CsSnF3 [R3m], gap: HSE06 / the Bethe-Salpeter equation (on r2SCAN's bands) / lowest singlet exciton binding energy from the Bethe–Salpeter equation 0.843 eV / E(first bright exciton) − E(S1) 0.000 meV / total oscillator strength density of the lowest-lying bright exciton 4.49 per nm³ / lowest bright exciton oscillator strength for optimally polarised light 6.7 per nm³ / exciton singlet–triplet splitting 924.6 meV
TiP2 [Pnma] / DFT-LDA / TDDFT absorption depth at 30.4 nm 16.7 nm / TDDFT absorption depth at 58.4 nm 16.9 nm / reflectivity at 30.4 nm (TDDFT) 0.62 % / reflectivity at 58.4 nm (TDDFT) 28.0 % / 1/e absorption depth at 30.4 nm normalised to that at 58.4 nm 1.0
TiPd5 [Cmmm] / r2SCAN meta-GGA / formation enthalpy -0.49 eV/atom
InSeCl [R3m] / r2SCAN+rVV10 (remark: or more) / effective hole mass mh* along the direction of largest mass 50 m0
CsSrBiO3 [P-3m1] / r2SCAN meta-GGA / total magnetic moment per atom 0.00 μ_B/atom
tetragonal BaCN2 / G0W0 with spin-orbit coupling / calculated E_gap 4.69 eV
P2S [Imm2] / r2SCAN meta-GGA / cell volume per atom 24.8 Å³ per atom
Nb3V4Pd [Im-3m] / r2SCAN+rVV10 / total magnetic moment per atom 0.00 μ_B/atom
LiBePdBr5 [P21/m] / r2SCAN meta-GGA / electronic dielectric constant 4.03
KZnAs [P63/mmc] / r2SCAN meta-GGA / electronic dielectric constant 8.27
Li2ZnIn2 [I41/amd] / r2SCAN meta-GGA / total magnetic moment per atom 0.00 μ_B/atom
Cs2Sn2O3 [I213] / r2SCAN+rVV10 / crystal density 5.18 g/cc / decomposition energy (negative if stable) -47 meV per atom / cohesion energy 4.06 eV/atom [measured: Cs2Sn2O3 (orthorhombic, Pnma): density 4.84 g/cm³]
KSnC3Sb [P-3m1] / r2SCAN+rVV10 / cell volume per atom 20.6 Å³ per atom
Mg2Te3O8 [C2/c] / HSE06 hybrid DFT / total magnetic moment per atom 0.00 μ_B/atom
InSb2Te [R-3m] / r2SCAN meta-GGA / formation enthalpy -0.22 eV/atom
Zr3O [P6322] / r2SCAN+rVV10 / net transport spin polarization along the majority-spin direction 0.0 % / r.m.s. velocity on the Fermi surface 2.32 10⁵ m/s / min. plasma freq. over all directions 1.87 eV / ρλ product 21.4 10⁻¹⁶ Ω m² / (ρλ)_min (best transport axis) 11.7 10⁻¹⁶ Ω m² / product of bulk resistivity and mean free path along the least favourable axis 36.5 10⁻¹⁶ Ω m²